Computed values

Formula, Space group, Case, Functional, Average distance from each atom to its closest neighbor [angstrom], Slab thickness between the outermost nuclei [angstrom], Shortest interatomic distance [angstrom]
MgZnSi2O6, C2/c, "(110) surface, 12.9 Å film", HSE06, 1.685, 12.59, 1.578
ZrRhGa, P-62m, "(10-10) face, thickness t = 18.7 Å", r²SCAN, 2.642, 16.98, 2.572
Sr2Pd4P3, I-4m2, "(100) face, thickness t = 4.2 Å", r²SCAN, 2.498, 2.565, 2.269
PtNi3Al4, I4/mmm, "(100) face, thickness t = 10.3 Å", r²SCAN, 2.463, 8.405, 2.371
AgSn, I4/m, "(100) face, thickness t = 15.9 Å", r²SCAN, 2.876, 14.27, 2.810
CoNiB, Fdd2, "(010) face, thickness t = 4.6 Å", GGA-PBEsol, 1.916, 3.437, 1.896
ZrNbN, P4/nmm, "(101) face, thickness t = 9.1 Å", r²SCAN, 2.163, 7.988, 2.077
Y3NiAl3Ge2, P-62m, "(10-10) face, thickness t = 17.9 Å", r²SCAN, 2.691, 16.70, 2.557